Calculated properties

KNa2AlV2O8 (P-3m1); DD-r2SCANH; energy by which the lowest direct gap exceeds the band gap with the DD-r2SCANH functional 0.00 eV
PbBiO(PO4) (P-1); DD-r2SCANH with spin-orbit coupling; energy by which the lowest direct gap exceeds the band gap with the DD-r2SCANH functional 0.10 eV